Calculated properties

Task: estimate the r2SCAN result for InAg2Sb (Pmm2).
Answer: heat of formation 0.12 eV per atom

Task: estimate the r2SCAN result for ordered Ba2MgInSi0.5Ge1.5 (Fmm2).
Answer: electronic density of states near the Fermi level (within about 0.4 eV) 0.417 states/eV per atom and alloy formation enthalpy from the Pmm2 parent compounds Ba2MgInGe2 and Ba2MgInSi2 1.424 meV atom⁻¹